compound  space group  system  functional  remark  work function [eV]
Co5GaAl4  P4/mmm  (110) surface, 6.0 Å film  DFT (PBEsol)  -  4.93
niobium nickel boride (NbNiB2)  #62  (001) surface, 4.1 Å thick film  HSE06 hybrid DFT  -  4.73
manganese germanide (MnGe2)  #140  (100) surface, 11.7 Å thick film  optB86b-vdW  -  4.69
intermetallic Sc5Cu4Al  -  (101) surface slab, roughly 13 Å in thickness, a {510} face of the cubic parent, outermost copper substituted with gold  HSE06 hybrid DFT  doubtful  3.70
LaPd2GaGe  P4/nmm  (100) surface, 8.6 Å film  r2SCAN meta-GGA  -  3.92
intermetallic Pt2Ni (100) surface  #139  6.8 Å thick film  r2SCAN meta-GGA  -  4.72
intermetallic Ag4Sn (101) surface  #87  7.1 Å thick film  DFT (PBEsol)  -  4.41
Nb2C  P-3m1  (10-10) surface, 5.4 Å film  DFT (PBEsol)  -  3.47